Calculated properties

| crystal | space group | case | functional | calculated largest Eg near the Fermi energy [eV] | calculated highest occupied to lowest unoccupied eigenvalue gap [eV] |
|---|---|---|---|---|---|
| ordered AlAs₀.₄Sb₀.₆ | R3m, No. 160 | neutral arsenic on the antimony site (As_Sb) (site 2 of 3), periodic cell with 40 atoms | r2SCAN | 1.028 | 1.028 |